First-principles data

Compound	Symmetry	Functional	Permittivity at 633 nm (ε1)	Permittivity at 633 nm (ε2)
As1 Ca3 Pt8	R3m	r2SCAN	-0.99	20